Calculated properties

* ordered Sn0.125Ge0.75Si0.125 (Cm), biaxially strained by +3% in the (001) plane: GFN1-xTB (tight binding) cell volume per atom 25.7 Å³/atom